compound  case  functional  calculated Eg [eV]
VReS4  atomically thin sheet, fixed WReS4 cell  WC  0.85